Crystal; Symmetry; Functional; Remark; Formation enthalpy [eV/atom]
BaBi2O6; C2/c, no. 15; PBEsol; doubtful: it relaxed to a cell whose proportions differ from the given one's by over 8%; -1.45